Calculated properties

Task: estimate the DFT (LDA) result for orthorhombic In1 N3 Sc1 Y1(010) surface (Imm2) (film thickness 4.7 Å).
Answer: electron affinity 2.77 eV

Q: What does DFT-PBEsol give for tetragonal Ni1 Pt1 Si2(110) surface (P4mm) (film thickness 9.2 Å)?
A: The mean distance to the nearest neighbour is 2.341 Å, the distance between the film's outermost nuclei is 7.120 Å and the shortest distance between two atoms is 2.273 Å.

Task: estimate the PBE+D3(BJ) result for a neutral vacant Li site (Va<sub>Li</sub>) (next to 4 Li and 4 Pb) in cubic Li3 Pb1 (Fm-3m) (32-atom supercell, Pb-rich conditions) (remark: doubtful: it includes the strain energy of another functional's geometry).
Answer: formation energy 0.85 eV

Q: What does DFT (LDA) give for perovskite magnesium metagermanate?
A: The formation energy is -2.39 eV/atom.
When MgGeO3 (phase not stated) is measured, the formation enthalpy is -2.5046 eV/atom (298 K).

Q: What does DFT-PBE give for monoclinic Ge1 Sn3 (Cc)?
A: The volume is 30.7 Å³/atom.

Q: What does LDA (VWN) give for rhombohedral elemental silver(11-20) surface (R-3m) (film thickness 7.1 Å)?
A: The density of states within about 0.2 eV of the Fermi level is 0.273 states/eV per atom.

Q: What does DFT (LDA) give for an ultrathin sheet of monoclinic Mo1 Se2 Te2 W1 (Pm) (layer count 2) (remark: doubtful)?
A: The ionization energy is 5.09 eV.

Task: estimate the PBE+D3(BJ) result for Ag substituting for Cu in Cu2ClBr (P42cm) (1 in 16).
Answer: computed widest gap near the Fermi level 1.944 eV and computed gap between filled and empty levels 1.944 eV

Task: estimate the r2SCAN+rVV10 result for rhombohedral magnesium silicon nitride(11-20) surface (R-3m) (film thickness 7.1 Å).
Answer: electron affinity 2.59 eV

Task: estimate the DFT-PBE result for Mg substituting for Sn in SnSi6C (P1) (1 in 4) (remark: doubtful: it includes the strain energy of another functional's geometry).
Answer: substitution energy -0.26 eV

Q: What does HSE06@PBE give for corundum-type gallia(0001) surface (film thickness 4.5 Å)?
A: The computed smallest direct gap is 4.145 eV.
As measured, bulk Ga2O3 (α (corundum), R-3c) has a smallest direct gap of 5.3 eV.

Task: estimate the DFT (LDA) result for rhombohedral bismuth(III) telluride (R-3m).
Answer: computed smallest direct gap 0.183 eV
When it is measured, the smallest direct gap is 0.18 eV.

Task: estimate the PBE+D3(BJ) result for monoclinic Mo1 Te4 W1 (Cm).
Answer: formation energy -0.16 eV/atom

Task: estimate the DFT-PBEsol result for tetragonal scandium tantalate (I4<sub>1</sub>md).
Answer: volume 11.8 Å³/atom

Q: What does DFT-PBE give for the (10-10) surface of NiPd (P-3m1) (4.7 Å film)?
A: The net magnetic moment is 0.54 μB/atom.

Task: estimate the MACE-MPA-0 (machine-learned potential) result for trigonal Al1 Cu2 In1 O4 (P-3m1).
Answer: shear modulus (Hill average) 42.74 GPa, Young's modulus (Hill average) 115.5 GPa, elastic constant C11 172.8 GPa, elastic constant C12 81.48 GPa, elastic constant C13 87.91 GPa and elastic constant C33 378.4 GPa

Q: What does DFT-r2SCAN give for Sn-site Sb (Sb<sub>Sn</sub>) (site 1 of 3) in rhombohedral Si5 Sn3 (R3m) (doped with 16.7% antimony and biaxially strained by +1.6% in the (0001) plane)?
A: The density of states within about 0.4 eV of the Fermi level is 0.192 states/eV per atom.

Q: What does DFT-PBEsol give for Al4PAs3 (I-42m)?
A: The bulk modulus is 76 GPa.

Q: What does DFT-PBEsol give for monoclinic Al1 As3 Ga1 In2 P1(010) surface (Cm) (film thickness 6.2 Å)?
A: The surface energy is 0.71 J/m2.

Task: estimate the DFT-PBEsol result for orthorhombic C3 Hf1 Ta2(001) surface (Cmcm) (film thickness 9.0 Å).
Answer: work function 3.51 eV

Task: estimate the DFT-PBE result for monoclinic Bi1 Na2 O4 Sb1(100) surface (C2) (film thickness 8.8 Å).
Answer: computed smallest direct gap 1.806 eV

Task: estimate the DFT-PBE result for hexagonal C1 Ge1 Pb2 (P6<sub>3</sub>mc).
Answer: volume 26.0 Å³/atom

Task: estimate the DFT-HSE06 result for trigonal H2 Ni1 O2 (P-3m1).
Answer: net magnetic moment 0.40 μB/atom

Task: estimate the revPBE result for an ultrathin sheet of Hf1 S1 Te1.
Answer: work function 4.81 eV

Q: What does DFT-PBEsol give for hexagonal rubidium antimonide(0001) surface (P6<sub>3</sub>/mmc) (film thickness 22.3 Å)?
A: The electron affinity is 1.92 eV.
Experiment gives Rb3Sb (cubic) an electron affinity of 1.2 eV (p-type photocathode).

Task: estimate the DFT-PBEsol result for tetragonal Fe1 Mn1 Ni2(100) surface (I-4m2) (film thickness 5.3 Å).
Answer: work function 4.14 eV

Q: What does DFT-PBEsol give for Hf-site Y (Y<sub>Hf</sub>) in tetragonal Hf1 Nb1 O4 (P-4m2) (substitution level 1/4)?
A: The lattice constant a is 3.556 Å, the lattice constant c is 5.114 Å, the mean distance from the doped site to its 4 nearest neighbours is 2.238 Å and the change in volume per atom is 2.308 %.

Q: What does DFT-HSE06 give for hexagonal lead(II) telluride(010) surface (P6<sub>3</sub>/mmc) (film thickness 15.5 Å)?
A: The ionization energy is 4.98 eV.
In the lab, PbTe (Fm-3m) shows an ionisation energy of 5 eV (photoemission threshold).

Q: What does DFT-PBE give for the (0001) face of low quartz (silicon dioxide) (film thickness 5.4 Å) (remark: doubtful: it includes the strain energy of another functional's geometry)?
A: The surface energy is 2.25 J/m2.
When SiO2 (quartz, P3121) is measured, the mean surface energy is 0.78 J/m² (powder).

Q: What does DFT-PBEsol give for As-site Ge (Ge<sub>As</sub>) (next to 1 Al and 3 Ga) in monoclinic Al1 As2 Ga2 Sb1 (Cm) (8.33% Ge-doped)?
A: The computed widest gap near the Fermi level is 0.484 eV and the computed gap between filled and empty levels is 0.000 eV.

Q: What does DFT (LDA) give for a neutral Se interstitial (Se<sub>i</sub>) in orthorhombic Mo2 Se3 Te1 (Pmn2<sub>1</sub>) (24-atom supercell, referenced to the pure elements) (remark: doubtful: it includes the strain energy of another functional's geometry)?
A: The formation energy is 2.58 eV.

Task: estimate the MACE-MPA-0+D3(BJ) (machine-learned potential) result for a sheet of W2MoS6 (Cm) (2 layers).
Answer: cleavage energy 0.51 J/m2